Crystal	Method	Remark	Reaction energy (each species adsorbed separately) [eV]
the reaction BHOH* → BOH* + H* on Mo(110)	rev-vdW-DF2	not checked against measurements	-0.16
reaction [CH3][N]1[Si]2[N]([CH3])[C]12[CH3]* → cyclo[C(CH3)(NCH3)N(CH3)Si]* on Ru(10-11)	optB88-vdW//rev-vdW-DF2	not checked against measurements; a bond is so stretched that an adsorbate may be little more than its pieces; a pose with a barely broken bond is lower	-0.29